According to HSE06, an N atom (bonded to 3 Si at 1.72 to 1.77 Å; 3.8 Å from the defect's centre; 1.7 Å into the amorphous Si4O5N2 from the interface) at a Si dangling bond (backed by three Si, a model of the Pb1 centre) with added O (charge +1; 0.5 Å into the Si from the interface) in a stack of Si4O5N2 on Si(001) (remark: one small model of the interface) has an intrinsic-atomic-orbital (IAO) charge of N (ground state) of -1.12 e.
According to finite-field PBEsol, those unreacted O-H bonds that were held in place (1 per cell) around the step (O)2HfCl2* + H2O → (O)2HfCl(OH)* + HCl (earlier: HfCl4 binds at O-H and loses Cl as HCl, then the grafted group loses Cl as HCl to another O-H) on hydroxylated ($\bar{1}$11)-oriented monoclinic HfO$_2$ surface with 2.3 × 10¹⁴ terminal and 2.3 × 10¹⁴ bridging OH per cm² (1.3 nm² per periodic cell) (remark: not checked against measurements; the product may have lower forms; each bond is taken as a local mode) has a summed infrared intensity of their stretches (after the step, field normal to the surface) of 8 km/mol.
At the HSE06 on r2SCAN geometries level, Cu-substituted ZnSe (F-43m, Zn-site dopant fraction 6.25%, dopant concentration 1.4×10²¹ cm⁻³) (neutral dopants in a periodic supercell, undoped r2SCAN lattice parameters, without SOC) (remark: this method missed its lab check) shows a rise of the absorption edge (undoped host with as many holes in rigid bands) of 0.441 eV, an optical effective mass (undoped host with as many holes in rigid bands) of 0.693 m_e and a unscreened plasma energy (undoped host with as many holes in rigid bands) of 1.65 eV.
According to r2SCAN, an O atom (bonded to 1 In and 2 Ga; to 2 In and 2 Ga without the defect; 1.54 Å from the defect) at an O vacancy (charge +2; the missing O was bonded to 1 In and 2 Ga; nearest metals Ga at 1.9 Å, Ga at 2.1 Å, In at 2.1 Å, In at 3.3 Å and Ga at 3.5 Å) in amorphous In-Ga-Zn-O (In:Ga:Zn = 3:2:1) (remark: not checked against measurements; a learned potential made the glass; includes a lasting rearrangement of the glass; without the cell's charged background, about 0.2 eV higher per unit of positive charge; with the core hole its sign may differ) has an initial-state O 1s binding-energy shift (relative to its element's mean in the defect-free film) of 1.08 eV and an initial-state O 1s binding-energy shift (relative to the same atom without the defect) of 0.74 eV.
According to ωB97M-V/SMD//B3LYP-D4, the aqueous cleavage of the Si-Si bond of SiF3-SiH(SiH3)2 (a cluster model of silicon) by water (3 further explicit waters, in pure water, associative path) (remark: this method missed its lab check; the change with temperature is unreliable) has a Gibbs energy barrier at 80 °C (largest rise from the reactants or any minimum reached first) of 84.7 kJ/mol, a log10 of the Eyring rate per bond in s⁻¹ (80 °C, in pure water) of 0.3, a Gibbs energy barrier at 160 °C (largest rise from the reactants or any minimum reached first) of 98.0 kJ/mol and a log10 of the Eyring rate per bond in s⁻¹ (160 °C, in pure water) of 1.1.
According to r2SCAN, La on Si's site in 4H-SiC (space group P63mc) (4H polytype, quasi-cubic (k) Si site, neutral, 1 unpaired electron) has an on-site force constant of La (softest direction) of 15.7 eV/Å², an on-site force constant of La (intermediate direction) of 16.8 eV/Å² and an on-site force constant of La (stiffest direction) of 19.8 eV/Å².
At the r2SCAN level, InP (space group F-43m) doped with 6.1×10²⁰ cm⁻³ Cl occupying 3.12% of the P sublattice (periodic array of neutral dopants, at the undoped r2SCAN+rVV10 lattice, second-lowest competing form, site symmetry -43m) (remark: not checked against measurements) shows an energy relative to the preferred form with site symmetry m of 0.78 eV, a mean nearest-neighbor distance of Cl of 2.745 Å and a displacement of Cl from the lattice site of 0.00 Å.
According to r2SCAN on PBEsol geometries, Ta$_{72}$N$_{18}$O$_{10}$ (amorphous) (quenched from the melt) (remark: a learned potential made the glass) has a rough share of the projected density of states at the Fermi level (on Ta) of 96 %, a rough share of the projected density of states at the Fermi level (on N) of 2 % and a rough share of the projected density of states at the Fermi level (on O) of 2 %.